{"compound": "CaTm2HfS6", "space_group": "R3", "method": "r²SCAN, with faces that a learned potential relaxed and DFT didn't", "formation energy of a 5 nm nanoparticle from MLIP-relaxed slabs (no DFT relaxation) [eV per atom]": -2.038}
{"compound": "LiSbTeO6", "space_group": "R3", "system": "(10-10) surface", "method": "r²SCAN+rVV10", "ionisation potential from a semi-local functional [eV]": 7.96, "electron affinity at the semilocal level [eV]": 5.99}
{"compound": "WS2 with 20% MoS2, doped with 10^16.8 cm⁻³ Nb, grown at 800 °C with anion share 0.6 and 10^−4 bar of hydrogen, annealed at 675 °C", "method": "VASP (PBEsol with hybrid band edges)", "remark": "hydrogen from H2 or its compound with the anion, whichever gives it the lower chemical potential; in holes, at the solubility limit", "log10 of the maximum achievable doping in cm⁻³": 19.51}
{"compound": "VRh", "space_group": "Cmmm", "method": "r²SCAN+rVV10", "formation energy from the elements [eV per atom]": -0.44}